First-principles data

ordered Ba0.5Sr0.5ZrO3 in #123 / vdW-DF-cx (remark: doubtful: it includes the strain energy of another functional's geometry) / energy relative to the I-42m structure: 12.20 meV/atom
Cs2HF in R-3m, +2.4% uniaxial strain along [0001] / PBE / volume: 31 Å³ per atom